Calculated properties

r2SCAN+rVV10 predicts that Gd2SiAt2 in P-3m1 has a calculated bandgap energy of 0.2 eV.

r2SCAN+rVV10 predicts that GaCr3VTe8 in R3m, No. 160 has a plasma frequency of 0.59 eV, a Fermi velocity vF (rms) of 2.21 ×10⁵ m/s, a bulk resistivity × electron mean free path of 428 ×10⁻¹⁶ Ω m², a ħω_p,min of 0.54 eV, a largest principal plasma frequency of 0.62 eV and a ρλ along the most favorable axis of 411 ×10⁻¹⁶ Ω m².